Simulation summary

Compound; Space group; Case; Method; Remark; Result
α-cristobalite SiO2(101) surface with 4.9 single silanol groups per nm²; -; "band of the bend of OH bonded to Si (mixed with the Si-O stretch of OH bonded to Si; one mode per cell) at the reacting site after the step O-HfBr3* + H2S → O-HfBr2(SH)* + HBr (earlier: HfBr4 binds at O-H and loses Br as HBr), 1.6 nm² cell"; HSE06-D3(BJ); "not checked against measurements; the product may have lower forms"; infrared intensity (per cell, field normal to the surface) 12 km/mol
the aqueous cleavage of the Si-N bond of Si(OH)3-NH2 (a cluster model of silicon nitride) by H3PO4; -; no further explicit waters, etchant at 1 mol/L, associative path; ωB97M-V/C-PCM//B3LYP-D4; this method missed its lab check; "Gibbs energy of the reactant complex relative to the separated reactants (25 °C) -11.4 kJ/mol; Gibbs energy of the first transition state relative to the separated reactants (Si-O forms, 25 °C) -3.7 kJ/mol; Gibbs energy of the intermediate relative to the separated reactants (adduct, 25 °C) -41.1 kJ/mol; Gibbs energy of the second transition state relative to the separated reactants (Si-N breaks, 25 °C) -26.4 kJ/mol; Gibbs energy of the product complex relative to the separated reactants (25 °C) -79.1 kJ/mol"
HfZrO4; Pc; Cr on Hf's site, polar orthorhombic phase, Hf and Zr in alternate (001) planes, charge +1, spin 1/2, about C1 symmetry, nucleus: Zr with 7 O at 2.03 to 2.30 Å, 3.33 Å from the atom with the most spin; PBEsol on HSE06 geometries; may be spin-contaminated; net spin on the atom (in its Voronoi cell) 0.007 electrons
InGaZnO4 in the amorphous phase; -; "In atom (bonded to 5 O; 3.04 Å from the defect) at an O vacancy with one H 2.3 Å away (charge +1; as H on metal; the missing O was bonded to 1 In, 1 Ga and 2 Zn; the metals nearest to the vacant site are Ga at 2.0 Å, Zn at 2.2 Å, Zn at 2.4 Å, In at 3.0 Å and Ga at 3.1 Å)"; r²SCAN; "such values missed their lab check, which had only other elements; a learned potential made the glass"; "quadrupole coupling C_Q of ¹¹⁵In -182 MHz; field-gradient asymmetry η 0.47"
VSi2; P6222; free-standing 1.9 nm thick (0001) film, 9 atomic layers; r²SCAN; magnetic here, unlike the bulk, perhaps spuriously; density of states at the Fermi level 0.423 states/(eV atom)
decomposition of surface-bound SiBr2Cl2 to surface-bound SiBrCl2 and Br on Si-terminated ZrSi2(021) (c < a < b); -; -; optB88-vdW//rev-vdW-DF2; "the same calculation in rev-vdW-DF2 missed its lab check; DFT didn't follow the whole path"; "activation barrier from the adsorbed reactant 0.22 eV; energy of the transition state relative to the gas-phase reactant -0.34 eV"
reaction Rh(MeCp)(chd)* → Rh(MeCp)* + chd* on Rh(211) precovered with 11.2 H per nm²; -; 1.78 nm² cell, chd: 1,3-cyclohexadiene; harmonic transition-state theory on r2SCAN+rVV10//rev-vdW-DF2; "the same calculation in rev-vdW-DF2 missed its lab check on clean surfaces' barriers; DFT didn't follow the whole path; an earlier saddle may be higher; the slab's lower magnetic state isn't used; may be too fast, as any rise to the separated fragments isn't counted"; log10 of the reaction probability per collision from the gas (300 °C, if the layer doesn't block it) 0.0
clean monoclinic HfO2(001) surface; -; "C atom (in C4F4; bonded to F and C, and to O of the surface) of reacted hexafluorobutadiene (split into C4F4 (on Hf and O) and 2 × F (on Hf)), coverage 0.95 per nm²"; r2SCAN+rVV10; "the surface is metastable, as it has a lower form; other products may be lower"; "bond length C-F 1.30 Å; bond length C-C 1.45 Å; bond length C-O (to the surface) 1.24 Å; height above the adsorbate-free surface's top heavy atom 1.2 Å"
B migration toward the Al/Ru-terminated (110) face of RuAl from just beneath it; -; 1.3 B atoms/nm², from its most stable site up to 2.15 Å deep to that on the surface; BEEF-vdW + harmonic transition-state theory on rescaled rev-vdW-DF2 geometries and vibrations; not checked against measurements; "log10 of the rate constant in s⁻¹ (200 °C) 10.1; log10 of the rate constant in s⁻¹ (300 °C) 10.6; log10 of the rate constant in s⁻¹ (400 °C) 11.0"
an S vacancy with added 2 H near the interface of amorphous Al2O3 on monolayer MoS2; -; 1.5 Å into the monolayer MoS2 from interface 1; r2SCAN+rVV10; "one site in one model; one charge is only metastable; the same calculation in HSE06 missed its lab check"; transition level above valence band of monolayer MoS2 (0/-1) 1.89 eV
Si2N2O; Cmc21; Ti on Si's site, net spin 0 μB at charge 0 and 1 μB at charge -1; DD-r2SCAN; -; "transition level above valence band (0/-1) 4.95 eV; transition level below conduction band (0/-1) 3.10 eV"
solid Sn(C16H36N3O)2 (C16H36N3O has SMILES CC(C)(C)NCC([O-])(CNC(C)(C)C)CNC(C)(C)C); -; molecular crystal, space group P21/c, 4 formula units per primitive cell; PBE0-D4//rev-vdW-DF2; the same calculation in rev-vdW-DF2 missed its lab check on differences between like compounds; "static sublimation energy (no vibrations) 139.1 kJ/mol; sublimation enthalpy at 298 K (estimated as the static energy minus 2RT) 134.2 kJ/mol; D4 dispersion part of the static sublimation energy 166.2 kJ/mol"